Computed values

Crystal & Case & Functional & Remark & Result \\
\hline
reaction AlH(Me-amd)* → AlH* + Me-amd* on Al/Cu-terminated η2-CuAl(001) (axes b < c < a) & Me-amd: N,N'-dimethylacetamidinate & optB88-vdW//rev-vdW-DF2 & this method puts whole depositions too far uphill & reaction energy with each species adsorbed separately 0.17 eV \\
Ti diffusion along the Σ3 (110) twist grain boundary in bcc Mo & - & r2SCAN meta-GGA & this method missed its lab check & solute segregation energy from the preferred site in bulk molybdenum (negative for binding) 0.15 eV \\
amorphous In-Ga-Zn oxide (In:Ga:Zn = 5:1:6) & O atom (neighbours Zn at 1.96 Å (which has 4 O), Zn at 2.00 Å (4 O), In at 2.14 Å (5 O), In at 2.35 Å (6 O)), defect-free, quenched sample 5, 1 eV broadening, energy scale calibrated to ZnO's measured peak & r²SCAN with half a core hole & such values missed their lab check; a learned potential made the glass & O K-edge XANES onset energy at σ = 0.25 Mb 531.62 eV; center of gravity of the O K-edge absorption from 528 to 548 eV 538.39 eV; energy of the absorption maximum in the single-peaked O K-edge spectrum 537.8 eV \\
amorphous indium zinc oxide with an atomic In:Zn ratio of 1:3 & O atom (of a hydroxyl; neighbours Zn at 2.12 Å (which has 4 O), In at 2.21 Å (6 O), In at 2.27 Å (4 O); H at 0.969 Å; 0.97 Å from the defect) at an O vacancy holding two H (charge +2; as one H on metal and a hydroxyl; the missing O was bonded to 1 In and 3 Zn; nearest metals In at 1.9 Å, Zn at 2.2 Å, Zn at 2.2 Å, Zn at 2.3 Å and In at 3.3 Å) & r2SCAN meta-GGA & such values missed their lab check; a learned potential made the glass & nuclear quadrupole coupling constant C_Q of ¹⁷O -6.29 MHz; electric-field-gradient (EFG) asymmetry η 0.08 \\
pristine am-Al2O3 surface & O atom (in C5H7O2; bonded to C, and to Al of the surface; one of 2 alike) of reacted acetylacetone (enol) (split into C5H7O2 (on Al) and H (on O)), coverage 0.90 per nm² & r²SCAN on r²SCAN+rVV10 geometries & one small patch, and a learned potential made the glass; other products may be lower & Bader charge on O in the ground state -1.33 e; q_Bader(O) with the core hole (hole charge included) -0.78 e; increase in the adsorbate's Bader electron population with the core hole (an overestimate of the charge transfer) 0.10 \\
complex of one oxygen vacancy and 2 hydrogen atoms near the a-Al2O3/a-SiO2 interface & 2.6 Å into the amorphous Al2O3 from interface 1 & HSE06 hybrid DFT & one site in one model; the passivant doesn't stay bonded at the defect; includes a wider rearrangement of the stack; this method missed its lab check & (+2/0) charge transition level above the a-Al2O3 VBM 3.21 eV \\
shorted FeCAP made of (001)-oriented Pca21 Hf0.5Zr0.5O2 and (100)-oriented, oxygen-terminated IrO2 electrodes & 8 cation planes thick, ordered alloy, rutile IrO2 strained to fit the film, abrupt single-domain model, polarization counted from cubic fluorite, with 1 O added for each outermost cation at its top interface, polarized toward the top interface & RPBE on r²SCAN+rVV10 geometries & the same calculation in HSE06 missed its lab check; carriers spilled into the film in r2SCAN+rVV10, so barriers and fields reflect a pinned band edge, not the interface & electron barrier height for polarization directed away from the interface 3.33 eV; Φn (P pointing toward the interface) 4.61 eV; hole barrier height for polarization directed away from the interface 0.87 eV; hole barrier height for polarization directed toward the interface -0.41 eV \\
monoclinic hafnium(IV) oxide & La-Li pair (La_{Hf}–Li_{i}), charge +2, spin 1, about C1 symmetry, nucleus: La with 7 O at 2.29 to 2.44 Å, part of the defect, 2.38 Å from the atom with the most spin & DD-PBE0 on HSE06 geometries & the isotropic part lacks core polarization & ¹³⁹La Fermi contact hyperfine coupling 88.1 MHz; b(¹³⁹La) (A∥ = a_iso + 2b) -16.7 MHz \\
(CH3)2NNH2* → CH3N(CH2)NH2* + H* on acac-precovered Rh(111) (1.9 acac/nm²) & 1.57 nm² cell, acac: acetylacetonate & optB88-vdW//rev-vdW-DF2 & the same calculation in rev-vdW-DF2 missed its lab check on clean surfaces' barriers; the barrier may be too high, as the path starts above the reactants' lowest state; the clean surface's cell may differ in width & ETS(covered) − ETS(clean), both relative to the gas phase -0.04 eV \\
the gas-phase dissociative electron attachment e⁻ + ScCl3(OMe2) → ScCl2(OMe2)⁻ (as loosely held pieces) + Cl & - & r²SCAN-D4//ωB97X-D3(BJ) & not checked against measurements; another form is lower in this method & thermodynamic threshold (T = 0 K) 5.14 eV \\
the reaction ZrCpCl3(g) + Si2Cl6(g) + 7 H2(g) → ZrSi2(s) + 5/2 C2H4(g) + 9 HCl(g) & - & r²SCAN+rVV10//rev-vdW-DF2 & this method missed its lab check, putting depositions too far uphill & electronic contribution to the reaction energy 8.28 eV; ΔG_rxn (200 °C, each gas at 1 bar) 6.44 eV; ΔG_rxn (300 °C, each gas at 1 bar) 6.00 eV; ΔG_rxn (400 °C, each gas at 1 bar) 5.57 eV \\
reaction Ru(CH3C(O)CHC(CH2)O)(acac)2* → Ru(acac)2* + CH3C(O)CHC(CH2)O* on Ru(10-11) & acac: acetylacetonate & optB88-vdW//rev-vdW-DF2 & the same calculation in rev-vdW-DF2 missed its lab check; close to its periodic image, so may depend on the cell's size & reaction barrier measured from the adsorbed reactant 1.10 eV \\
amorphous gallium zinc oxide with an atomic Ga:Zn ratio of 1:2 & Zn atom (bonded to 4 O at 1.89 to 2.00 Å), defect-free, quenched sample 7 & r²SCAN with semicore states & such values missed their lab check; a learned potential made the glass & ⁶⁷Zn quadrupolar coupling constant C_Q -9.8 MHz \\
gas-phase oxidative addition Rh(EtCp) + SiHCl3 → RhH(SiCl3)(EtCp) & - & ωB97X-D3(BJ) & an atom bridges the metal and another atom in the product & product Si-H distance for the bond that was broken 2.26 angstrom; Mayer bond index for the cleaved Si-H bond in the product 0.17; newly formed Rh–Si bond distance in the product 2.18 angstrom; Rh-Si Mayer BO (bond formed, product) 0.98; newly formed Rh–H bond distance in the product 1.57 angstrom; Rh-H Mayer BO (bond formed, product) 0.77 \\
reaction Ni(CH2CHCH2)(Cp)* → Ni(CH2CHCH)(Cp)* + H* on Al/Ni-terminated NiAl(110) precovered with 3.0 (Cp) per nm² & 1.64 nm² cell & optB88-vdW//rev-vdW-DF2 & the same calculation in rev-vdW-DF2 missed its lab check on clean surfaces' barriers; the barrier may be too high, as the path starts above the reactants' lowest state & reaction barrier measured from the adsorbed reactant 1.66 eV; ETS − E(gas-phase reactant) 0.94 eV \\
the reaction H2* → 2 H* on Si-terminated Mo3Si(110) precovered with 8.9 Si per nm² & 1.35 nm² cell & RPBE//rev-vdW-DF2 & not checked against measurements & reaction energy with each species adsorbed separately -0.70 eV \\